Computed values

| Formula | Symmetry | System | Method | Remark | Result |
|---|---|---|---|---|---|
| the aqueous conversion of [CaF(H2O)7]⁺ (dodecahedral, singlet) to [CaF(H2O)5]⁺ (octahedral, singlet) | - | balanced by liquid water | PBE0-D3(BJ)/SMD//B3LYP-D4 with no outer waters | not checked against measurements | standard Gibbs energy change at 25 °C -7.8 kJ/mol |
| InGaZnO4 in the amorphous phase | - | O atom (bonded to 1 In, 1 Ga and 1 Zn; 2.84 Å from the defect) at an O vacancy holding one H (charge -1; as H on metal; the missing O was bonded to 2 In, 1 Ga and 1 Zn; nearest metals In at 1.6 Å, In at 2.0 Å, Zn at 2.2 Å, Ga at 3.3 Å and Ga at 3.4 Å) | LAK on r²SCAN geometries | such values missed their lab check; a learned potential made the glass; metals trap two of the electrons, and in HSE06 such forms are almost never as stable as charge +1 | quadrupole coupling C_Q of ¹⁷O 3.82 MHz |
| gaseous GeCl3(NEt2) | - | name: trichloro(diethylamino)germane | binary-encounter-Bethe (BEB) theory on Hartree-Fock orbitals with an ωB97M-V threshold | not checked against measurements | total electron-impact ionization cross section at 10 eV 0.159 Å²; total electron-impact ionization cross section at 12 eV 0.455 Å²; total electron-impact ionization cross section at 15 eV 2.19 Å²; total electron-impact ionization cross section at 20 eV 7.57 Å²; total electron-impact ionization cross section at 30 eV 15.5 Å²; total electron-impact ionization cross section at 50 eV 22.3 Å² |
| clean Cu(111) surface | - | Ta atom (bonded to 5 Cl, and to 2 Cu of the surface) of intact adsorbed TaCl5, θ = 1.14 nm⁻² | PBEsol ΔSCF on r²SCAN+rVV10 geometries | its lab check passed, but had no case like this; its calibration, in a metal, may not carry over; less sure for a transition metal in a compound | core-level Ta 4f7/2 binding energy (from the Fermi level, calibrated to one measured line) 24.36 eV |
| dangling bond of Si3≡C• type near the SiO2/4H-SiC(11-20) interface | - | 0.8 Å into the 4H-SiC from interface 1, total charge 0, reaction: C• + H2 → C-H + H | r²SCAN+rVV10 | one path at one site in one model; the same calculation in HSE06 missed its lab check | energy of the initial state relative to the neutral dangling bond alone and H2 in the gas 0.11 eV; energy of the transition state relative to the neutral dangling bond alone and H2 in the gas 0.45 eV; energy of the final state relative to the neutral dangling bond alone and H2 in the gas 0.07 eV; reaction energy from separated reactants to separated products 0.21 eV |
| isolated neutral B–Se diatomic system | - | lowest electronic state found, relative to the separated-atom limit | scalar-relativistic MP2 | not checked against measurements | interaction energy (1.4 Å apart) -1.713 eV; interaction energy (1.5 Å apart) -3.737 eV |
| the gas-phase dissociative electron attachment e⁻ + InMe3(SMe2) → InMe2(SMe2)⁻ (as loosely held pieces) + CH3 | - | - | r²SCAN-D4//ωB97X-D3(BJ) | not checked against measurements | thermochemical threshold energy at 0 K 1.57 eV |
| reaction of Al(CH3)2Cl with HCl to form Al(CH3)Cl2 and CH4 in the gas phase | - | - | CCSD(T)//ωB97X-D3(BJ) | - | reaction enthalpy at 298 K -158.0 kJ/mol |
| clean Ru(0001) surface | - | C atom (in CH3AlCl; bonded to 3 H and Al) of reacted AlMeCl2 (split into CH3AlCl (on Ru) and Cl (on Ru)), θ = 0.99 nm⁻² | r²SCAN+rVV10 | other products may be lower | bond length C-H 1.09 Å; bond length C-Al 1.95 Å; height above the adsorbate-free surface's top heavy atom 3.9 Å |
| amorphous oxide of In and Zn in the atomic ratio 5:1 | - | O atom (bonded to 4 In at 2.14 to 2.28 Å), defect-free, melt-quenched sample 2 | LAK on r²SCAN geometries | such values missed their lab check; a learned potential made the glass | quadrupole coupling C_Q of ¹⁷O -2.74 MHz |
| clean Si(001)-2×1 | - | reaction Si3H8(g) → SiH(SiH3)2* + H* (dissociative adsorption) at neighbouring atoms of two dimers in one row (bare Ge and bare Ge), 2.36 nm² cell | HSE06-D3(BJ)//r²SCAN+rVV10 | not checked against measurements | adsorption energy before reaction (negative if bound) -0.96 eV |
| Ta3Ru5B2 | P4/mbm, #127 | at the r2SCAN equilibrium geometry | HSE06 | - | product ρλ of resistivity and mean free path (constant mean free path, along a) 279 ×10⁻¹⁶ Ω m²; product ρλ of resistivity and mean free path (constant mean free path, along c) 15.1 ×10⁻¹⁶ Ω m²; product ρλ of resistivity and mean free path (constant mean free path, from the conductivity's mean over directions) 40.9 ×10⁻¹⁶ Ω m² |